Simulation summary

According to HISS, a neutral Rb vacancy in RbO8 (C2/m) (36-atom cell) has a mean density of states in a window of roughly ±0.4 eV centred on E$_F$ of 0.188 states/eV per atom.
According to DFT-r2SCAN, the (10-10) surface of LuAuIn (P-62m) (6.7 Å film) has an E$_{surf}$ of 1.38 J m-2.
According to DFT-r2SCAN, copper on the molybdenum site (site 1 of 2) in beta-MoMgO$_4$ (1 in 4) (remark: doubtful: two programs disagree under PBEsol) has a highest spin moment of any atom of 0.882 μ_B.
At the HSE06+D3(BJ) level, a nanosheet of monoclinic HfSeTe (P2$_1$/m, #11) (2 layers) shows a calculated energy band gap of 0.41 eV.